- NbAu<sub>2</sub>Ag(11-20) surface (space group R3m, #160), thickness t = 8.7 Å: r2SCAN work function Φ 4.45 eV
- Pd<sub>6</sub>AlSn<sub>2</sub>(10-10) surface (space group P-62m, #189), thickness t = 12.1 Å: r2SCAN (remark: doubtful) work function Φ 4.64 eV
- NiAu<sub>2</sub>(110) surface (space group I4/mmm, #139), thickness t = 10.0 Å: HSE06 work function Φ 5.16 eV
- Li<sub>3</sub>NdBi<sub>2</sub>(11-20) surface (space group P-3m1, #164), thickness t = 4.7 Å: PBEsol+SOC work function Φ 3.62 eV
- RhNi<sub>4</sub>Al<sub>5</sub>(110) surface (space group P4/mmm, #123), thickness t = 8.2 Å: vdW-DF3-opt2 work function Φ 4.96 eV
- HfPdCu (space group P4/mmm), (110) surface, 9.5 Å film: r²SCAN+SOC work function Φ 4.34 eV
- In<sub>2</sub>Sn(001) surface (space group C2/m, #12), thickness t = 19.5 Å: r2SCAN work function Φ 4.06 eV
- Pt<sub>2</sub>Cu(001) surface (space group Cmcm, #63), thickness t = 5.8 Å: HSE06 work function Φ 5.36 eV
- MnFe<sub>2</sub>Ni(100) surface (space group I4/mmm, #139), thickness t = 5.2 Å: PBEsol (remark: doubtful) work function Φ 4.60 eV
- V<sub>5</sub>GaAl<sub>2</sub>(100) surface (space group I4/mmm, #139), thickness t = 7.3 Å: HISS work function Φ 4.49 eV
- Sc<sub>4</sub>TiO<sub>4</sub>Se<sub>4</sub>(100) surface (space group C2/m, #12), thickness t = 13.1 Å: r2SCAN work function Φ 4.00 eV
- HfTiNbSn, (110) surface slab, thickness ~12 Å, Al replacing the outermost Sn atoms: r2SCAN work function Φ 4.39 eV